magnesium oxide, Na<sub>i</sub> defect, defect charge +1, concentration 1e20 cm⁻³, carrier-phonon scattering not included by PBEsol (partly with r2SCAN force constants) + T-matrix and Boltzmann transport (remark: the same calculation in r2SCAN missed its lab check on dopants that give free carriers; the defect's scattering is probably a little low; may not be converged in the phonon mesh) → thermal conductivity (lattice part, 200 K) 46.5 W/(m K), thermal conductivity (lattice part, 400 K) 27.1 W/(m K), thermal conductivity (lattice part, 600 K) 18.7 W/(m K)
α-gallium oxide in R-3c, rhombohedral, Si<sub>i</sub> defect, direction-averaged, q = +4, n<sub>def</sub> = 1e20 cm⁻³, carrier-phonon scattering not included by PBEsol (partly with r2SCAN force constants) + T-matrix and Boltzmann transport (remark: the same calculation in r2SCAN missed its lab check on dopants that give free carriers; the defect's scattering is probably a little low) → thermal conductivity (lattice part, 200 K) 16.0 W/(m K), thermal conductivity (lattice part, 400 K) 8.54 W/(m K), thermal conductivity (lattice part, 600 K) 6.03 W/(m K)
zinc-blende GaAs in F-43m, interstitial P, charge -1, no free-carrier scattering, 1e20 defects/cm³ by r2SCAN + T-matrix and Boltzmann transport (remark: this method missed its lab check on dopants that give free carriers; the defect's scattering is probably a little low) → thermal conductivity (lattice part, 200 K) 24.5 W/(m K), thermal conductivity (lattice part, 400 K) 15.2 W/(m K), thermal conductivity (lattice part, 600 K) 11.1 W/(m K)
B3 aluminum phosphide, Fe<sub>Al</sub> defect, neutral charge state, spin moment 5 μ<sub>B</sub>, defect density 1×10²⁰ cm⁻³ by r2SCAN + T-matrix and Boltzmann transport (remark: this method missed its lab check; leaves out scattering by the defect's spin or reorientation) → thermal conductivity (lattice part, 200 K) 95.3 W/(m K), thermal conductivity (lattice part, 400 K) 49.4 W/(m K), thermal conductivity (lattice part, 600 K) 33.6 W/(m K)
bromellite (beryllium oxide), B<sub>O</sub> defect, direction-averaged, q = -3, n<sub>def</sub> = 1e20 cm⁻³, carrier-phonon scattering not included by r2SCAN + T-matrix and Boltzmann transport (remark: this method missed its lab check on dopants that give free carriers; the defect's scattering is probably a little low) → thermal conductivity (lattice part, 200 K) 210 W/(m K), thermal conductivity (lattice part, 400 K) 108 W/(m K), thermal conductivity (lattice part, 600 K) 79.5 W/(m K)
indium gallium zinc oxide in R3m, rhombohedral, Ce<sub>In</sub> defect, ordered structure, charge state +1, phonon-carrier scattering neglected, defect concentration 1×10²⁰ cm⁻³, directionally averaged by HSE06 (partly with r2SCAN force constants) + T-matrix and Boltzmann transport (remark: the same calculation in r2SCAN missed its lab check on dopants that give free carriers; the defect's scattering is probably a little low; the real, disordered material conducts heat much less well) → thermal conductivity (lattice part, 200 K) 37.9 W/(m K), thermal conductivity (lattice part, 400 K) 16.1 W/(m K), thermal conductivity (lattice part, 600 K) 10.2 W/(m K)
germanium, Ir<sub>Ge</sub> defect, neutral charge state, 1 unpaired electron, defect concentration 1 × 10²⁰ cm⁻³ by r2SCAN + T-matrix and Boltzmann transport (remark: this method missed its lab check; leaves out scattering by the defect's spin or reorientation) → thermal conductivity (lattice part, 200 K) 39.6 W/(m K), thermal conductivity (lattice part, 400 K) 23.9 W/(m K), thermal conductivity (lattice part, 600 K) 17.4 W/(m K)
α-alumina in R-3c, rhombohedral, Cr<sub>Al</sub> defect, charge state -1, 4 unpaired electrons, free-carrier scattering neglected, defect concentration 1 × 10²⁰ cm⁻³, directionally averaged by PBEsol (partly with r2SCAN force constants) + T-matrix and Boltzmann transport (remark: the same calculation in r2SCAN missed its lab check on dopants that give free carriers; the defect's scattering is probably a little low; leaves out scattering by the defect's spin or reorientation; sensitive to a small gap between the defect's levels) → thermal conductivity (lattice part, 200 K) 48.2 W/(m K), thermal conductivity (lattice part, 400 K) 21.3 W/(m K), thermal conductivity (lattice part, 600 K) 14.3 W/(m K)
indium nitride, Y<sub>In</sub> defect, defect charge q = 0, n<sub>def</sub> = 1 × 10^20 cm^-3, orientation-averaged by HSE06 (partly with r2SCAN force constants) + T-matrix and Boltzmann transport (remark: the same calculation in r2SCAN missed its lab check) → thermal conductivity (lattice part, 200 K) 147 W/(m K), thermal conductivity (lattice part, 400 K) 71.5 W/(m K), thermal conductivity (lattice part, 600 K) 46.2 W/(m K)
zinc telluride, O<sub>Te</sub> defect, neutral, O relaxed off-center, defect concentration 1 × 10²⁰ cm⁻³ by HSE06 (partly with r2SCAN force constants) + T-matrix and Boltzmann transport (remark: the same calculation in r2SCAN missed its lab check) → thermal conductivity (lattice part, 200 K) 10.6 W/(m K), thermal conductivity (lattice part, 400 K) 6.61 W/(m K), thermal conductivity (lattice part, 600 K) 4.75 W/(m K)
3C-silicon carbide in F-43m, cubic, Co<sub>C</sub> defect, spin-1/2 defects of charge +2 at 1×10²⁰ cm⁻³, off-site Co in a vacancy-interstitial-type geometry, free-carrier scattering omitted by HSE06 (partly with r2SCAN force constants) + T-matrix and Boltzmann transport (remark: the same calculation in r2SCAN missed its lab check on dopants that give free carriers; the defect's scattering is probably a little low; leaves out scattering by the defect's spin or reorientation; may not be converged in the phonon mesh; from a small supercell, whose images affect the defect strongly; rough, as a distortion around the defect is nearly unstable) → thermal conductivity (lattice part, 200 K) 175 W/(m K), thermal conductivity (lattice part, 400 K) 123 W/(m K), thermal conductivity (lattice part, 600 K) 96.9 W/(m K)
zinc-blende GeSi in F-43m, Rh on Si's site, ordered model, neutral, 1 unpaired electron, 1e20 defects/cm³ by HSE06 (partly with r2SCAN force constants) + T-matrix and Boltzmann transport (remark: the same calculation in r2SCAN missed its lab check; leaves out scattering by the defect's spin or reorientation; rough, as its electronic state depends on the k-points; the real, disordered material conducts heat much less well) → thermal conductivity (lattice part, 200 K) 32.0 W/(m K), thermal conductivity (lattice part, 400 K) 22.9 W/(m K), thermal conductivity (lattice part, 600 K) 18.7 W/(m K)
indium arsenide, Al<sub>i</sub> defect, defect charge +3, concentration 1e20 cm⁻³, carrier-phonon scattering not included by r2SCAN + T-matrix and Boltzmann transport (remark: this method missed its lab check on dopants that give free carriers; the defect's scattering is probably a little low; the host's gap nearly or wholly closes in this functional) → thermal conductivity (lattice part, 200 K) 19.3 W/(m K), thermal conductivity (lattice part, 400 K) 10.4 W/(m K), thermal conductivity (lattice part, 600 K) 7.09 W/(m K)
c-BN, substitutional copper impurity at the boron site, charge state -1, 1 unpaired electron, free-carrier scattering neglected, defect concentration 1 × 10²⁰ cm⁻³ by HSE06 (partly with r2SCAN force constants) + T-matrix and Boltzmann transport (remark: the same calculation in r2SCAN missed its lab check on dopants that give free carriers; the defect's scattering is probably a little low; leaves out scattering by the defect's spin or reorientation; rough, as its electronic state depends on the k-points; the force constants are rough) → thermal conductivity (lattice part, 200 K) 396 W/(m K), thermal conductivity (lattice part, 400 K) 243 W/(m K), thermal conductivity (lattice part, 600 K) 221 W/(m K)
wurtzite AlN in P63mc, As on Al's site, charge -1, 1 unpaired electron, no free-carrier scattering, 1e20 defects/cm³, averaged over directions by r2SCAN + T-matrix and Boltzmann transport (remark: this method missed its lab check on dopants that give free carriers; the defect's scattering is probably a little low; leaves out scattering by the defect's spin or reorientation) → thermal conductivity (lattice part, 200 K) 145 W/(m K), thermal conductivity (lattice part, 400 K) 85.9 W/(m K), thermal conductivity (lattice part, 600 K) 64.5 W/(m K)
gallium nitride, Mn<sub>Ga</sub> defect, charge state +2, 2 unpaired electrons, free-carrier scattering neglected, defect concentration 1 × 10²⁰ cm⁻³, directionally averaged by HSE06 (partly with r2SCAN force constants) + T-matrix and Boltzmann transport (remark: the same calculation in r2SCAN missed its lab check on dopants that give free carriers; the defect's scattering is probably a little low; leaves out scattering by the defect's spin or reorientation; the change in the bonds probably reaches beyond the atoms calculated; from a small supercell, whose images affect the defect strongly) → thermal conductivity (lattice part, 200 K) 259 W/(m K), thermal conductivity (lattice part, 400 K) 116 W/(m K), thermal conductivity (lattice part, 600 K) 77.0 W/(m K)